Calculated properties

Formula; Symmetry; System; Functional; Result
V2W2S7Te; P3m1; keeping the Nb2W2S7Te lattice; r²SCAN+D3(BJ); "average nearest-neighbour interatomic distance 2.424 Å; mean distance between the V site and its first-shell neighbors 2.366 Å"
NbHf2Se2Te4; P3m1; keeping the NbMo2Se2Te4 lattice; r²SCAN+rVV10; "average nearest-neighbour interatomic distance 2.757 Å; ⟨d_NN⟩ (Hf site, 6-fold coordination) 2.833 Å"
Li2Ba2BiSb; Imma; +2% biaxial strain in the (001) plane, other dimensions held; HSE06 hybrid DFT; "average nearest-neighbour interatomic distance 3.153 Å; d_min(Bi–first shell) 3.035 Å; distance from bismuth to the furthest atom in its first coordination sphere 3.035 Å"
VW2Si6; Immm; under uniaxial strain of +1.6% in the [100] direction, other dimensions fixed; r2SCAN meta-GGA; "average nearest-neighbour interatomic distance 2.567 Å; d_min(V–first shell) 2.572 Å; distance from vanadium to the furthest atom in its first coordination sphere 2.580 Å"
BaSrMg2In6; C222; under biaxial strain of -4.5% in the (001) plane, other dimensions fixed; r2SCAN meta-GGA; "average nearest-neighbour interatomic distance 2.934 Å; d_min(Ba–first shell) 3.496 Å; distance from barium to the furthest atom in its first coordination sphere 3.819 Å"
Na4Si3Ge; Pmm2; under biaxial strain of +1% in the (010) plane, other dimensions fixed; r2SCAN meta-GGA; "average nearest-neighbour interatomic distance 2.737 Å; d_min(Na–first shell) 3.114 Å; distance from sodium to the furthest atom in its first coordination sphere 3.861 Å"
Sn5Se4Te; Immm; on the lattice of Pb5Se4Te; r2SCAN meta-GGA; "average nearest-neighbour interatomic distance 3.086 Å; ⟨d_NN⟩ (Sn site, 6-fold coordination) 3.127 Å"
Cs2SiH6; Fm-3m; under uniaxial strain of +2% in the [001] direction, other dimensions fixed; HSE06 hybrid DFT; "average nearest-neighbour interatomic distance 1.933 Å; d_min(Si–first shell) 1.608 Å; distance from silicon to the furthest atom in its first coordination sphere 1.609 Å"